With r2SCAN meta-GGA, we obtain for Li3Cu2Ge2 in R-3m a volume-normalised absorption cross-section of a small spherical particle in water over 400–700 nm of 26 μm²/μm³ and a volume-normalised absorption cross-section of a small spherical particle in water over 700–1350 nm of 5.0 μm²/μm³. Calculations on La₄AuO₇ in C2/m with r2SCAN meta-GGA yield a volume-normalised absorption cross-section of a small spherical particle in water over 400–700 nm of 1.7 μm²/μm³ and a volume-normalised absorption cross-section of a small spherical particle in water over 700–1350 nm of 12 μm²/μm³. With r2SCAN meta-GGA, we obtain for La₂AuZn₃ in Pmm2 a volume-normalised absorption cross-section of a small spherical particle in water over 400–700 nm of 29 μm²/μm³ and a volume-normalised absorption cross-section of a small spherical particle in water over 700–1350 nm of 4.7 μm²/μm³. Calculations on LaPtSi in P-6m2 with r2SCAN meta-GGA yield a volume-normalised absorption cross-section of a small spherical particle in water over 400–700 nm of 24 μm²/μm³ and a volume-normalised absorption cross-section of a small spherical particle in water over 700–1350 nm of 5.3 μm²/μm³. Calculations on Hf₄Se₅S in C2/m with r2SCAN meta-GGA yield a volume-normalised absorption cross-section of a small spherical particle in water over 400–700 nm of 17 μm²/μm³ and a volume-normalised absorption cross-section of a small spherical particle in water over 700–1350 nm of 4.3 μm²/μm³. With r2SCAN meta-GGA, we obtain for YAuAl3 in Pnma a volume-normalised absorption cross-section of a small spherical particle in water over 400–700 nm of 11 μm²/μm³ and a volume-normalised absorption cross-section of a small spherical particle in water over 700–1350 nm of 4.4 μm²/μm³. With r2SCAN meta-GGA, we obtain for LaIrPtIn5 in Imm2 a volume-normalised absorption cross-section of a small spherical particle in water over 400–700 nm of 15 μm²/μm³ and a volume-normalised absorption cross-section of a small spherical particle in water over 700–1350 nm of 4.9 μm²/μm³. With r2SCAN meta-GGA, we obtain for Ta₂Fe₃Si in P6₃/mmc a volume-normalised absorption cross-section of a small spherical particle in water over 400–700 nm of 12 μm²/μm³ and a volume-normalised absorption cross-section of a small spherical particle in water over 700–1350 nm of 4.1 μm²/μm³.